First-principles data

Q: What does B1WC give for AlPS4 (aluminium thiophosphate) in I-4 ((001) plane strained biaxially by +1.5%)?
A: The calculated minimum direct energy gap is 3.764 eV.

Task: estimate the MACE-MPA-0+D3(BJ) (machine-learned potential) result for SbGaTe3 in P21/m (remark: without LO-TO splitting).
Answer: highest phonon wavenumber at q = 0 (without LO–TO splitting) 183 cm-1

Task: estimate the DFT-PBEsol result for AlGaTa2O8 in Cm (remark: without LO-TO splitting).
Answer: highest phonon wavenumber at q = 0 (without LO–TO splitting) 931 cm-1

Task: estimate the HSE12 result for SrAuCuGe2 in I-4m2 ((001) plane strained biaxially by +2.25%).
Answer: N(E) within ~0.2 eV of EF 0.268 states/eV per atom, strain energy 7.674 meV/atom and mean in-plane stress σ∥ (positive = tensile) 2.653 GPa

Task: estimate the PET-OMAD-S+D3(BJ) (machine-learned potential) result for LiBa2AgP2 in P-6m2.
Answer: lowest ω_opt(Γ) (< 0 if imaginary) 72.16 cm-1, average lattice thermal conductivity at 300 K 2.884 W/m-K, lattice thermal conductivity perpendicular to the c axis at 300 K 3.202 W/m-K, c-axis κ_lat at 300 K 2.248 W/m-K and isotopically pure lattice thermal conductivity κ_pure at 300 K, averaged over x, y and z 2.906 W/m-K

Q: What does DFT-r2SCAN give for ordered Al0.75Ga0.25O in P1?
A: The average distance d_avg from Al to the 3 nearest atoms is 1.799 angstrom.

Task: estimate the DFT-r2SCAN result for ScCu4Al in F-43m.
Answer: N(E) within ~0.2 eV of EF 0.146 states/eV per atom

Task: estimate the DFT-PBEsol result for Ba2CuAl7 in P-4m2 (remark: without LO-TO splitting).
Answer: highest phonon wavenumber at q = 0 (without LO–TO splitting) 347 cm-1

Q: What does r2SCAN+D3(BJ) give for SnS2 (stannic sulfide) in R-3m ([1-100] axis strained uniaxially by +1.5%)?
A: The lowest ω_opt(Γ) (< 0 if imaginary) is 22.95 cm-1.

Q: What does DFT-HSE06 give for BaLa2Ga3 in P4/mmm (same cell size and shape as CaLa2Ga3) (remark: without LO-TO splitting)?
A: The highest phonon wavenumber at q = 0 (without LO–TO splitting) is 145 cm-1.

Task: estimate the MS0 result for ordered Ga0.875Al0.125 in P-6m2.
Answer: N(E) within ~0.2 eV of EF 0.373 states/eV per atom

Task: estimate the DFT-r2SCAN result for InScCu4 in F-43m.
Answer: N(E) within ~0.2 eV of EF 0.098 states/eV per atom